Computed values

Within HSE, Pb on Si's site in alpha-quartz SiO2 (P3221) (charge -1, spin 1/2, about C1 symmetry, nucleus: O with 1 Si at 1.59 Å and 1 Pb at 2.18 Å, 2.18 Å from the atom with the most spin) is found to have a ¹⁷O A_iso of -113 MHz, a ¹⁷O anisotropic HFCC A_aniso (A∥ = A_iso + 2A_aniso) of -42.0 MHz, a ¹⁷O quadrupole coupling constant of 4.44 MHz, a ηQ of 0.70, a local spin population from Voronoi analysis of 0.249 electrons and a net s-electron spin within the atom's projector augmented-wave sphere of 0.014 electrons.

Within r2SCAN on HSE06 geometries, a substitutional C impurity at the O site adjacent to a substitutional Sr impurity at the Hf site in ordered Hf0.5Zr0.5O2 (Pc, monoclinic) (polar orthorhombic phase, Hf and Zr in alternate (001) planes, charge -1, spin 1/2, on the O site with 2 Hf and 1 Zr at a mean 2.11 Å, about C1 symmetry, nucleus: O with 2 Hf at 2.16 to 2.46 Å and 2 Zr at 2.18 to 2.19 Å, 2.65 Å from the atom with the most spin) (remark: in a test radical the isotropic part was over 25% off the all-electron value) is found to have a ¹⁷O A_iso of -15.5 MHz and a ¹⁷O anisotropic HFCC A_aniso (A∥ = A_iso + 2A_aniso) of -4.67 MHz.

A substitutional Pd impurity at the Ti site in tetragonal SrTiO3 (I4/mcm, tetragonal) (charge -1, spin 1/2, about C1 symmetry, nucleus: O with 1 Ti at 1.82 Å, 1 Pd at 2.13 Å and 3 Sr at 2.56 to 2.76 Å, 2.13 Å from the atom with the most spin, mean of 2 alike) was studied in HSE (remark: some of the distortion may be the host's own), where its ¹⁷O A_iso equals -104 MHz, its ¹⁷O anisotropic HFCC A_aniso (A∥ = A_iso + 2A_aniso) equals -17.7 MHz, its ¹⁷O quadrupole coupling constant equals -2.40 MHz, its ηQ equals 0.09, its local spin population from Voronoi analysis equals 0.111 electrons and its net s-electron spin within the atom's projector augmented-wave sphere equals 0.012 electrons.

Within HSE, Pd on Zn's site in wurtzite ZnO (P63mc) (charge +1, spin 3/2, about C3v symmetry, nucleus: O with 3 Zn at 2.01 Å and 1 Pd at 2.06 Å, 2.06 Å from the atom with the most spin) is found to have a ¹⁷O A_iso of -24.3 MHz, a ¹⁷O anisotropic HFCC A_aniso (A∥ = A_iso + 2A_aniso) of -11.6 MHz, a ¹⁷O quadrupole coupling constant of -3.62 MHz, a ηQ of 0.00, a local spin population from Voronoi analysis of 0.282 electrons and a net s-electron spin within the atom's projector augmented-wave sphere of 0.010 electrons.

Within HSE, Ir on Zr's site in monoclinic ZrO2 (P21/c) (charge +1, spin 1, about C1 symmetry, nucleus: O with 1 Ir at 2.05 Å and 3 Zr at 2.22 to 2.52 Å, 2.05 Å from the atom with the most spin) (remark: the ground state is unsure) is found to have a ¹⁷O A_iso of -3.47 MHz, a ¹⁷O anisotropic HFCC A_aniso (A∥ = A_iso + 2A_aniso) of -5.93 MHz, a ¹⁷O quadrupole coupling constant of -5.00 MHz, a ηQ of 0.54, a local spin population from Voronoi analysis of 0.065 electrons and a net s-electron spin within the atom's projector augmented-wave sphere of 0.001 electrons.

A substitutional Al impurity at the Hf site adjacent to the Li interstitial in m-HfO2 (charge +1, spin 1/2, about C1 symmetry, nucleus: O with 3 Hf at 2.09 to 2.17 Å and 1 O at 2.17 Å, 2.17 Å from the atom with the most spin) was studied in r2SCAN on HSE06 geometries (remark: in a test radical the isotropic part was over 25% off the all-electron value), where its ¹⁷O A_iso equals -89.9 MHz and its ¹⁷O anisotropic HFCC A_aniso (A∥ = A_iso + 2A_aniso) equals -71.6 MHz.

A substitutional N impurity at the O site adjacent to a substitutional N impurity at the O site in α-quartz GeO2 (P3121, trigonal) (charge +1, spin 1/2, about C1 symmetry, nucleus: O with 2 Ge at 1.72 to 1.75 Å, 3.66 Å from the atom with the most spin) was studied in DD-PBE0 on HSE06 geometries, where its ¹⁷O A_iso equals -4.02 MHz, its ¹⁷O anisotropic HFCC A_aniso (A∥ = A_iso + 2A_aniso) equals -1.54 MHz, its ¹⁷O quadrupole coupling constant equals -7.82 MHz and its local spin population from Voronoi analysis equals 0.008 electrons.

Within DD-PBE0 on HSE06 geometries, a substitutional Tc impurity at the Ti site in rutile TiO2 (P42/mnm, tetragonal) (charge 0, spin 3/2, about D2h symmetry, nucleus: O with 2 Ti at 1.94 to 1.96 Å and 1 Tc at 1.99 Å, 1.99 Å from the atom with the most spin, mean of 4 alike) is found to have a ¹⁷O A_iso of 0.08 MHz, a ¹⁷O anisotropic HFCC A_aniso (A∥ = A_iso + 2A_aniso) of 2.50 MHz and a local spin population from Voronoi analysis of 0.090 electrons.

A substitutional Na impurity at the Mg site adjacent to the Mg vacancy in rocksalt MgO (charge 0, spin 3/2, about Cs symmetry, nucleus: O with 4 Mg at 2.02 to 2.17 Å and 1 Na at 2.25 Å, with the most spin, mean of 2 alike) was studied in PBEsol on HSE06 geometries, where its ¹⁷O A_iso equals -7.47 MHz, its ¹⁷O anisotropic HFCC A_aniso (A∥ = A_iso + 2A_aniso) equals -22.8 MHz, its ¹⁷O quadrupole coupling constant equals -8.36 MHz and its local spin population from Voronoi analysis equals 0.554 electrons.

A substitutional Ca impurity at the Y site adjacent to the O vacancy in cubic Y2O3 (charge 0, spin 1/2, on the Y site with 6 O at a mean 2.28 Å, about C1 symmetry, nucleus: O with 4 Y at 2.26 to 2.33 Å, 2.3 Å from the atom with the most spin) was studied in PBEsol on HSE06 geometries, where its ¹⁷O A_iso equals -8.22 MHz, its ¹⁷O anisotropic HFCC A_aniso (A∥ = A_iso + 2A_aniso) equals -1.38 MHz, its ¹⁷O quadrupole coupling constant equals -0.98 MHz and its local spin population from Voronoi analysis equals 0.032 electrons.

Within r2SCAN on HSE06 geometries, a substitutional C impurity at the O site adjacent to a substitutional Sn impurity at the Ga site in monoclinic Ga2O3 (charge 0, spin 1/2, on the Ga site with 6 O at a mean 2.00 Å and the O site with 3 Ga at a mean 1.87 Å, about Cs symmetry, nucleus: O with 3 Ga at 1.84 to 1.96 Å, 2.75 Å from the atom with the most spin) (remark: this charge is never the stable one; in a test radical the isotropic part was over 25% off the all-electron value) is found to have a ¹⁷O A_iso of -33.7 MHz and a ¹⁷O anisotropic HFCC A_aniso (A∥ = A_iso + 2A_aniso) of -8.25 MHz.

Within r2SCAN on HSE06 geometries, a substitutional Ga impurity at the Al site adjacent to a substitutional Mg impurity at the Al site in θ-Al2O3 (C2/m, monoclinic) (charge 0, spin 1/2, on the Al site with 4 O at a mean 1.77 Å and the Al site with 6 O at a mean 1.93 Å, about C1 symmetry, nucleus: O with 3 Al at 1.76 to 1.90 Å, 2.92 Å from the atom with the most spin) (remark: HSE06, which gave the structure, may spread the hole too far; in a test radical the isotropic part was over 25% off the all-electron value) is found to have a ¹⁷O A_iso of -9.35 MHz and a ¹⁷O anisotropic HFCC A_aniso (A∥ = A_iso + 2A_aniso) of -9.25 MHz.

A substitutional Rh impurity at the Ga site in monoclinic Ga1 In1 O4 Zn1 (P2/m, monoclinic) (Ga and Zn ordered in rows, charge -1, spin 1/2, about Cs symmetry, nucleus: O with 1 Ga at 1.81 Å, 2 Zn at 1.95 to 2.19 Å and 1 Rh at 2.09 Å, 2.09 Å from the atom with the most spin, mean of 2 alike) was studied in DD-PBE0 on HSE06 geometries, where its ¹⁷O A_iso equals -1.43 MHz, its ¹⁷O anisotropic HFCC A_aniso (A∥ = A_iso + 2A_aniso) equals -5.16 MHz, its ¹⁷O quadrupole coupling constant equals 4.11 MHz and its local spin population from Voronoi analysis equals 0.028 electrons.

A substitutional Si impurity at the La site adjacent to interstitial O in A-type La2O3 (charge +2, spin 1/2, about Cs symmetry, nucleus: O with 1 O at 1.32 Å and 5 La at 2.58 to 3.20 Å, 1.32 Å from the atom with the most spin) was studied in HSE, where its ¹⁷O A_iso equals -32.6 MHz, its ¹⁷O anisotropic HFCC A_aniso (A∥ = A_iso + 2A_aniso) equals -64.1 MHz, its ¹⁷O quadrupole coupling constant equals -14.2 MHz, its ηQ equals 0.87, its local spin population from Voronoi analysis equals 0.353 electrons and its net s-electron spin within the atom's projector augmented-wave sphere equals 0.006 electrons.

Within PBEsol on HSE06 geometries, a substitutional B impurity at the Al site adjacent to a substitutional O impurity at the N site in wurtzite AlN (charge 0, spin 1/2, about Cs symmetry, nucleus: O with 3 Al at 1.82 to 1.83 Å, part of the defect, 2.96 Å from the atom with the most spin) is found to have a ¹⁷O A_iso of 0.07 MHz, a ¹⁷O anisotropic HFCC A_aniso (A∥ = A_iso + 2A_aniso) of -0.20 MHz, a ¹⁷O quadrupole coupling constant of 3.07 MHz and a local spin population from Voronoi analysis of 0.002 electrons.